DFT results

Li2BaMg(PO4)2 (space group P-3), electrons / HSE06 + spin-orbit coupling / S (900 K, doping 1e+18 cm⁻³): -631 μV K⁻¹ / S (900 K, doping 1e+19 cm⁻³): -436 μV K⁻¹ / S (900 K, doping 1e+20 cm⁻³): -262 μV K⁻¹ / S (900 K, doping 1e+21 cm⁻³): -140 μV K⁻¹
alpha-quartz silicon(IV) oxide, CB electrons / r2SCAN + spin-orbit coupling / S (900 K, doping 1e+18 cm⁻³): -547 μV K⁻¹ / S (900 K, doping 1e+19 cm⁻³): -350 μV K⁻¹ / S (900 K, doping 1e+20 cm⁻³): -166 μV K⁻¹
double perovskite TaInSr2O6, hole transport / r2SCAN + spin-orbit coupling / S (900 K, doping 1e+18 cm⁻³): 881 μV K⁻¹ / S (900 K, doping 1e+19 cm⁻³): 683 μV K⁻¹ / S (900 K, doping 1e+20 cm⁻³): 485 μV K⁻¹ / S (900 K, doping 1e+21 cm⁻³): 288 μV K⁻¹
scandium carbodiimide (Sc2(CN2)3) (space group #167), hole transport / r2SCAN + spin-orbit coupling / S (900 K, doping 1e+18 cm⁻³): 859 μV K⁻¹ / S (900 K, doping 1e+19 cm⁻³): 661 μV K⁻¹ / S (900 K, doping 1e+20 cm⁻³): 462 μV K⁻¹ / S (900 K, doping 1e+21 cm⁻³): 262 μV K⁻¹
BaSrC2O6 (space group #15), CB electrons / HSE06 + spin-orbit coupling / S (900 K, doping 1e+18 cm⁻³): -682 μV K⁻¹ / S (900 K, doping 1e+19 cm⁻³): -484 μV K⁻¹ / S (900 K, doping 1e+20 cm⁻³): -288 μV K⁻¹ / S (900 K, doping 1e+21 cm⁻³): -109 μV K⁻¹
HoD3-type terbium(III) hydride, hole transport / r2SCAN + spin-orbit coupling (remark: The undoped crystal's own electrons and holes change the coefficient by 10 μV/K or more up to 10¹⁹ per cm³ at 300 K, up to 10¹⁹ at 600 K and up to 10²⁰ at 900 K, and the second set's often at heavier doping and lower temperature too. Those values hang on the gap, and on giving electrons and holes the same relaxation time. r2SCAN can close a real gap. In the DFT code and without spin-orbit coupling, HSE06 gives these bands a gap of 0.27 eV) / S (900 K, doping 1e+18 cm⁻³): 18 μV K⁻¹ / S (900 K, doping 1e+19 cm⁻³): 46 μV K⁻¹ / S (900 K, doping 1e+20 cm⁻³): 114 μV K⁻¹
Sr2GaSbO6 (space group Fm-3m), holes / HSE06 + spin-orbit coupling / S (900 K, doping 1e+18 cm⁻³): 830 μV K⁻¹ / S (900 K, doping 1e+19 cm⁻³): 632 μV K⁻¹ / S (900 K, doping 1e+20 cm⁻³): 434 μV K⁻¹ / S (900 K, doping 1e+21 cm⁻³): 237 μV K⁻¹
MgAg2CaF6 (space group #14), CB electrons / HSE06 + spin-orbit coupling / S (900 K, doping 1e+18 cm⁻³): -553 μV K⁻¹ / S (900 K, doping 1e+19 cm⁻³): -356 μV K⁻¹ / S (900 K, doping 1e+20 cm⁻³): -170 μV K⁻¹
SrBa3O4 (space group #221), CB electrons / r2SCAN + spin-orbit coupling / S (900 K, doping 1e+18 cm⁻³): -660 μV K⁻¹ / S (900 K, doping 1e+19 cm⁻³): -462 μV K⁻¹ / S (900 K, doping 1e+20 cm⁻³): -268 μV K⁻¹ / S (900 K, doping 1e+21 cm⁻³): -101 μV K⁻¹
SrGa2P4O14 (space group #2), hole transport / HSE06 + spin-orbit coupling (remark: The holes are so heavy that they may hop rather than move in bands, which the calculation assumes) / S (900 K, doping 1e+18 cm⁻³): 817 μV K⁻¹ / S (900 K, doping 1e+19 cm⁻³): 618 μV K⁻¹ / S (900 K, doping 1e+20 cm⁻³): 420 μV K⁻¹ / S (900 K, doping 1e+21 cm⁻³): 223 μV K⁻¹
V2MgAg2BaO8 (space group #147), CB electrons / HSE06 + spin-orbit coupling / S (900 K, doping 1e+18 cm⁻³): -827 μV K⁻¹ / S (900 K, doping 1e+19 cm⁻³): -629 μV K⁻¹ / S (900 K, doping 1e+20 cm⁻³): -431 μV K⁻¹ / S (900 K, doping 1e+21 cm⁻³): -243 μV K⁻¹
Ag3SbSe2S2 (space group C2), electrons / HSE06 + spin-orbit coupling / S (900 K, doping 1e+18 cm⁻³): -447 μV K⁻¹ / S (900 K, doping 1e+19 cm⁻³): -257 μV K⁻¹ / S (900 K, doping 1e+20 cm⁻³): -112 μV K⁻¹
MgHg2Se2S (space group Cmc21), electrons / r2SCAN + spin-orbit coupling (remark: The undoped crystal's own electrons and holes change the coefficient by 10 μV/K or more up to 10¹⁸ per cm³ at 900 K, and the second set's often at heavier doping and lower temperature too. Those values hang on the gap, and on giving electrons and holes the same relaxation time. r2SCAN usually makes a gap too narrow. HSE06 gives these bands a gap of 1.21 eV) / S (900 K, doping 1e+18 cm⁻³): -353 μV K⁻¹ / S (900 K, doping 1e+19 cm⁻³): -184 μV K⁻¹ / S (900 K, doping 1e+20 cm⁻³): -67 μV K⁻¹
InYTeO6 (space group #163), CB electrons / r2SCAN + spin-orbit coupling / S (900 K, doping 1e+18 cm⁻³): -527 μV K⁻¹ / S (900 K, doping 1e+19 cm⁻³): -331 μV K⁻¹ / S (900 K, doping 1e+20 cm⁻³): -152 μV K⁻¹
HfSnSi2O7 (space group C2), holes / r2SCAN + spin-orbit coupling / S (900 K, doping 1e+18 cm⁻³): 797 μV K⁻¹ / S (900 K, doping 1e+19 cm⁻³): 598 μV K⁻¹ / S (900 K, doping 1e+20 cm⁻³): 400 μV K⁻¹ / S (900 K, doping 1e+21 cm⁻³): 204 μV K⁻¹
LiTi2(PO4)3 (space group R-3c), electrons / HSE06 + spin-orbit coupling (remark: The electrons are so heavy that they may hop rather than move in bands, which the calculation assumes) / S (900 K, doping 1e+18 cm⁻³): -866 μV K⁻¹ / S (900 K, doping 1e+19 cm⁻³): -668 μV K⁻¹ / S (900 K, doping 1e+20 cm⁻³): -470 μV K⁻¹ / S (900 K, doping 1e+21 cm⁻³): -273 μV K⁻¹